Q: What does rMS-RPBEl give for a neutral Sc vacancy (site 2 of 3) in BiSb4Sc5 in No. 71 (30-site supercell)?
A: The average DOS within approximately ±0.4 eV of the Fermi level is 0.314 states/eV per atom.

Q: What does hybrid DFT (HSE06) give for MoPdRh7 in No. 44?
A: The calculated energy band gap is 0.0 eV.